DFT results

amorphous InGaZnO₄ surface with OH at an areal density of 6.9 nm⁻², surface Ga atom (bonded to 3 O, and to O of the adsorbate; 1.1 Å below the adsorbate-free surface's top heavy atom) beside the adsorbed product of the step O-GaEt2* + H2O → O-GaEt(OH)* + C2H6 (earlier: GaEt3 binds at O-H and loses Et as C2H6), coverage 0.86 per nm² by PBEsol ΔSCF on r2SCAN+rVV10 geometries (remark: its lab check passed, but had no case like this; one small patch, and a learned potential made the glass; the surface is metastable, as it has a lower form; the product may have lower forms) -> Ga 2p3/2 core-level shift with respect to the substrate line 0.79 eV